DFT results

Zr$_2$O (space group Pnnm) was studied in DFT-r2SCAN, where its cell volume per atom equals 15.9 Å³/atom.